(0 1 0)-oriented monoclinic SnSi6C surface (Cm), 3.6 Å thick layer / TPSS (remark: doubtful: it includes the strain energy of another functional's geometry) / surface formation energy 0.78 J/m²
WMoSSe3 (Pm), sheet, 2 layers / r2SCAN (remark: doubtful) / CBM depth below vacuum 4.43 eV